DFT results

Calculations on a Vac(O) (q = 0) center (5-fold site) in barium lutetium bismuth oxide (Ba2LuBiO6) (space group C2/m, #12) (30-atom host supercell, chemical potentials taken from the elemental phases) with optPBE-vdW (remark: doubtful: it includes the strain energy of another functional's geometry) yield a formation energy of 2.9 eV. With r2SCAN meta-GGA, we obtain for a (100) film of WB (about 10 Å thick, with Mo for the outermost W) a work function of 4.5 eV.